Computed values

compound, symmetry, functional, result
TlScGeCl6, P312, r²SCAN+rVV10, number of electrons in occupied 6s states per Tl atom 2.0; band center ε_6s − E_VBM of occupied Tl states -3.21 eV; number of electrons in occupied 6p states per Tl atom 0.7; number of electrons in occupied 3d states per Sc atom 1.5; number of electrons in occupied 4s states per Ge atom 2.0; band center ε_4s − E_VBM of occupied Ge states -5.50 eV
ZnAg₅La₆, Immm, r²SCAN, number of electrons in occupied 5d states per La atom 2.3; barycentre of the filled part of the La 5d band referenced to the Fermi energy -1.71 eV; number of electrons in occupied 4f states per La atom 0.1; barycentre of the filled part of the La 4f band referenced to the Fermi energy -1.39 eV; number of electrons in occupied 4d states per Ag atom 9.7; barycentre of the filled part of the Ag 4d band referenced to the Fermi energy -5.08 eV